Calculated properties

We ran r²SCAN on HSE06 geometries on a substitutional vanadium atom in diamond-cubic germanium (#227) (at the measured lattice, charge -1, spin 1, about Td symmetry, nucleus: Ge with 4 Ge at 2.45 Å, 8.0 Å from the atom with the most spin, mean of 12 alike) (remark: the isotropic part lacks core polarization) and found that its isotropic ⁷³Ge hyperfine coupling a is 0.64 MHz and its axial ⁷³Ge hyperfine coupling b (A∥ = a + 2b) is 0.07 MHz.

We ran DD-PBE0 on HSE06 geometries on Zn on Ge's site in rutile GeO2 (P42/mnm) (charge -1, spin 1/2, about D2h symmetry, nucleus: Ge with 6 O at 1.87 to 1.91 Å, 5.74 Å from the atom with the most spin, mean of 2 alike) (remark: the isotropic part lacks core polarization) and found that its isotropic ⁷³Ge hyperfine coupling a is 1.04 MHz and its axial ⁷³Ge hyperfine coupling b (A∥ = a + 2b) is -0.01 MHz.

We ran DD-PBE0 on HSE06 geometries on interstitial Zn in zinc-blende SiGe (F-43m) (an ordered alloy, charge +1, spin 1/2, about Td symmetry, nucleus: Ge with 4 Si at 2.40 to 2.41 Å, 4.9 Å from the atom with the most spin, mean of 4 alike) (remark: the isotropic part lacks core polarization) and found that its isotropic ⁷³Ge hyperfine coupling a is -27.1 MHz and its axial ⁷³Ge hyperfine coupling b (A∥ = a + 2b) is -1.91 MHz.